BN adsorbed on Al/Rh-terminated RhAl(110) by r2SCAN+rVV10//rev-vdW-DF2 (remark: the same calculation in rev-vdW-DF2 missed its lab check) -> formation energy referenced to gas-phase BH$_3$, NH$_3$ and H$_2$ -0.61 eV